formula	space group	theory	result
CdVCl4	No. 12	r²SCAN+U+rVV10	electron occupation of the 4d subshell per cadmium atom 10; centre of gravity of the occupied Cd 4d states with respect to the top of the valence band -8.38 eV; electron occupation of the 3d subshell per vanadium atom 3.6; centre of gravity of the occupied V 3d states with respect to the top of the valence band -0.79 eV; electron occupation of the 3p subshell per chlorine atom 5.6; centre of gravity of the occupied Cl 3p states with respect to the top of the valence band -3.57 eV
HfCoCuSn	No. 216	r²SCAN	electron occupation of the 5d subshell per hafnium atom 3.4; centre of gravity of the occupied Hf 5d states with respect to the top of the valence band -2.83 eV; electron occupation of the 3d subshell per cobalt atom 8.0; centre of gravity of the occupied Co 3d states with respect to the top of the valence band -1.77 eV; electron occupation of the 3d subshell per copper atom 9.7; centre of gravity of the occupied Cu 3d states with respect to the top of the valence band -3.85 eV
La2V3Si4	No. 14	r²SCAN	electron occupation of the 3p subshell per silicon atom 3.0; occupied Si 3p band center relative to the Fermi level -2.73 eV
Ba4GaGe3	No. 25	r²SCAN	electron occupation of the 5p subshell per barium atom 6.0; occupied Ba 5p band center relative to the Fermi level -14.08 eV; electron occupation of the 4s subshell per gallium atom 1.5; occupied Ga 4s band center relative to the Fermi level -5.70 eV; electron occupation of the 4p subshell per gallium atom 2.7; occupied Ga 4p band center relative to the Fermi level -1.75 eV
Ba4Au3	No. 166	r²SCAN	electron occupation of the 5p subshell per barium atom 6.0; occupied Ba 5p band center relative to the Fermi level -14.48 eV; electron occupation of the 5d subshell per gold atom 9.8; occupied Au 5d band center relative to the Fermi level -4.63 eV
Mg2Pd5Cu	No. 55	r²SCAN	electron occupation of the 4d subshell per palladium atom 9.6; occupied Pd 4d band center relative to the Fermi level -2.53 eV; electron occupation of the 3d subshell per copper atom 9.8; occupied Cu 3d band center relative to the Fermi level -2.06 eV
Ta6Mo2Os	No. 12	r²SCAN	electron occupation of the 5d subshell per tantalum atom 3.9; occupied Ta 5d band center relative to the Fermi level -2.19 eV; electron occupation of the 4d subshell per molybdenum atom 5.4; occupied Mo 4d band center relative to the Fermi level -2.04 eV; electron occupation of the 5d subshell per osmium atom 6.9; occupied Os 5d band center relative to the Fermi level -3.13 eV
In3Sb5O12	No. 217	r²SCAN	electron occupation of the 5p subshell per antimony atom 1.6; centre of gravity of the occupied Sb 5p states with respect to the top of the valence band -3.41 eV; electron occupation of the 2p subshell per oxygen atom 5.0; centre of gravity of the occupied O 2p states with respect to the top of the valence band -3.09 eV
SrAu2	No. 141	r²SCAN	electron occupation of the 5d subshell per gold atom 9.8; occupied Au 5d band center relative to the Fermi level -4.49 eV
Cs3RbTl2F6	C2/m	r²SCAN	electron occupation of the 5p subshell per cesium atom 5.9; centre of gravity of the occupied Cs 5p states with respect to the top of the valence band -6.43 eV; electron occupation of the 4p subshell per rubidium atom 6.0; centre of gravity of the occupied Rb 4p states with respect to the top of the valence band -8.58 eV; electron occupation of the 6s subshell per thallium atom 1.8; centre of gravity of the occupied Tl 6s states with respect to the top of the valence band -2.51 eV
Y2Ir3AlSi4	No. 115	r²SCAN	electron occupation of the 3p subshell per silicon atom 2.8; occupied Si 3p band center relative to the Fermi level -4.15 eV
Sr2LaSnSe5	Cmc21	r²SCAN+rVV10	electron occupation of the 4p subshell per selenium atom 4.9; occupied Se 4p band center relative to the Fermi level -3.16 eV
CeNbGe3	P63/mmc	r²SCAN	electron occupation of the 5d subshell per cerium atom 2.1; occupied Ce 5d band center relative to the Fermi level -3.42 eV; electron occupation of the 4f subshell per cerium atom 1.2; occupied Ce 4f band center relative to the Fermi level -0.51 eV; electron occupation of the 4d subshell per niobium atom 4.4; occupied Nb 4d band center relative to the Fermi level -2.56 eV
Rb3ScPa2Te6	No. 12	r²SCAN+rVV10	electron occupation of the 4p subshell per rubidium atom 6.0; occupied Rb 4p band center relative to the Fermi level -12.74 eV; electron occupation of the 3d subshell per scandium atom 1.7; occupied Sc 3d band center relative to the Fermi level -2.72 eV; electron occupation of the 6d subshell per protactinium atom 2.6; electron occupation of the 5f subshell per protactinium atom 1.9
La2NiIr3Ga4	No. 115	r²SCAN	electron occupation of the 5d subshell per iridium atom 8.1; occupied Ir 5d band center relative to the Fermi level -2.73 eV; electron occupation of the 4s subshell per gallium atom 1.1; occupied Ga 4s band center relative to the Fermi level -7.05 eV; electron occupation of the 4p subshell per gallium atom 2.1; occupied Ga 4p band center relative to the Fermi level -3.35 eV
SrMg6Cu6	No. 71	r²SCAN	electron occupation of the 3d subshell per copper atom 9.8; occupied Cu 3d band center relative to the Fermi level -3.05 eV
GdNi(SO4)(OH)3	No. 62	r²SCAN+U	electron occupation of the 5d subshell per gadolinium atom 1.1; centre of gravity of the occupied Gd 5d states with respect to the top of the valence band -3.96 eV; electron occupation of the 4f subshell per gadolinium atom 7.1; centre of gravity of the occupied Gd 4f states with respect to the top of the valence band -3.12 eV; electron occupation of the 3d subshell per nickel atom 8.2; centre of gravity of the occupied Ni 3d states with respect to the top of the valence band -2.25 eV
BaPtAl9	No. 194	r²SCAN	electron occupation of the 5p subshell per barium atom 5.9; occupied Ba 5p band center relative to the Fermi level -13.88 eV; electron occupation of the 5d subshell per platinum atom 9.0; occupied Pt 5d band center relative to the Fermi level -5.22 eV; electron occupation of the 3p subshell per aluminum atom 2.2; occupied Al 3p band center relative to the Fermi level -3.83 eV
La4AlTe3	P2/c	r²SCAN+rVV10	electron occupation of the 5s subshell per tellurium atom 1.6; occupied Te 5s band center relative to the Fermi level -11.93 eV; electron occupation of the 5p subshell per tellurium atom 4.4; occupied Te 5p band center relative to the Fermi level -3.65 eV
Pd4Pt2Bi	No. 12	r²SCAN	electron occupation of the 6p subshell per bismuth atom 3.0; occupied Bi 6p band center relative to the Fermi level -4.61 eV
Mg3Au4In	P4/mmm	r²SCAN	electron occupation of the 5d subshell per gold atom 9.8; occupied Au 5d band center relative to the Fermi level -5.10 eV; electron occupation of the 5s subshell per indium atom 1.5; occupied In 5s band center relative to the Fermi level -6.13 eV; electron occupation of the 5p subshell per indium atom 2.9; occupied In 5p band center relative to the Fermi level -3.81 eV
Cu2Au6Ga	P42/mnm	r²SCAN	electron occupation of the 4p subshell per gallium atom 2.6; occupied Ga 4p band center relative to the Fermi level -4.64 eV
MgNi2H3	Cmce	r²SCAN	electron occupation of the 3d subshell per nickel atom 9.0; occupied Ni 3d band center relative to the Fermi level -1.85 eV; electron occupation of the 1s subshell per hydrogen atom 1.3; occupied H 1s band center relative to the Fermi level -7.16 eV
Ti6Pt5Ga	C2/m	r²SCAN	electron occupation of the 3d subshell per titanium atom 2.9; occupied Ti 3d band center relative to the Fermi level -2.03 eV; electron occupation of the 5d subshell per platinum atom 8.9; occupied Pt 5d band center relative to the Fermi level -4.16 eV; electron occupation of the 4s subshell per gallium atom 1.2; occupied Ga 4s band center relative to the Fermi level -7.22 eV
ScAu4ZnAl2	R-3m	r²SCAN	electron occupation of the 3d subshell per scandium atom 1.9; occupied Sc 3d band center relative to the Fermi level -2.33 eV; electron occupation of the 5d subshell per gold atom 9.6; occupied Au 5d band center relative to the Fermi level -5.42 eV; electron occupation of the 3d subshell per zinc atom 10; occupied Zn 3d band center relative to the Fermi level -8.04 eV
HoPdTl	No. 189	r²SCAN	electron occupation of the 5d subshell per holmium atom 2.0; occupied Ho 5d band center relative to the Fermi level -2.41 eV; electron occupation of the 4d subshell per palladium atom 9.3; occupied Pd 4d band center relative to the Fermi level -3.25 eV; electron occupation of the 6s subshell per thallium atom 1.3; occupied Tl 6s band center relative to the Fermi level -7.06 eV
Sr3In9Sn2	Immm	r²SCAN	electron occupation of the 5p subshell per tin atom 2.6; occupied Sn 5p band center relative to the Fermi level -3.01 eV
CuAmOS	P4/nmm	r²SCAN	electron occupation of the 3d subshell per copper atom 9.7; occupied Cu 3d band center relative to the Fermi level -2.46 eV; electron occupation of the 6d subshell per americium atom 1.3; occupied Am 6d band center relative to the Fermi level -4.33 eV; electron occupation of the 5f subshell per americium atom 6.3; occupied Am 5f band center relative to the Fermi level -0.88 eV
ZrPd5Au2	No. 55	r²SCAN	electron occupation of the 4d subshell per zirconium atom 2.8; occupied Zr 4d band center relative to the Fermi level -3.49 eV; electron occupation of the 4d subshell per palladium atom 9.3; occupied Pd 4d band center relative to the Fermi level -2.77 eV; electron occupation of the 5d subshell per gold atom 9.6; occupied Au 5d band center relative to the Fermi level -4.77 eV
C14H12BrNO2	Pc	r²SCAN+rVV10	electron occupation of the 2p subshell per carbon atom 2.7; centre of gravity of the occupied C 2p states with respect to the top of the valence band -5.32 eV; electron occupation of the 1s subshell per hydrogen atom 0.7; centre of gravity of the occupied H 1s states with respect to the top of the valence band -6.20 eV; electron occupation of the 2p subshell per oxygen atom 4.4; centre of gravity of the occupied O 2p states with respect to the top of the valence band -4.93 eV
Mg5Ag4In4	No. 87	r²SCAN	electron occupation of the 4d subshell per silver atom 9.8; occupied Ag 4d band center relative to the Fermi level -5.49 eV; electron occupation of the 5s subshell per indium atom 1.6; occupied In 5s band center relative to the Fermi level -5.22 eV; electron occupation of the 5p subshell per indium atom 2.5; occupied In 5p band center relative to the Fermi level -2.93 eV
La4Ga3Ge	No. 25	r²SCAN	electron occupation of the 4p subshell per gallium atom 2.2; occupied Ga 4p band center relative to the Fermi level -1.56 eV; electron occupation of the 4s subshell per germanium atom 1.3; occupied Ge 4s band center relative to the Fermi level -8.22 eV; electron occupation of the 4p subshell per germanium atom 2.9; occupied Ge 4p band center relative to the Fermi level -2.09 eV